Formula  Space group  Functional  Result
Ca2InSbO6  C2/m  r2SCAN  electron mass (along b) 0.35 m_e; electron mass (normal to the bc plane) 0.39 m_e; electron mass (along c) 0.47 m_e
Cs2SiSe4  C2/m  r2SCAN+rVV10  electron mass (along b) 1.4 m_e; electron mass (at 12° from the normal to the bc plane) 1.7 m_e; electron mass (at 12° from c) 7.1 m_e
Ru2OF5  P3121  r2SCAN  electron mass (in the ab plane) 11 m_e; electron mass (along c) 12 m_e
C30H26N4S4  P-1  r2SCAN+rVV10  electron mass (at 14° from the normal to the bc plane) 2.5 m_e; electron mass (at 15° from [01−1]) 6.9 m_e; electron mass (at 20° from b) 14 m_e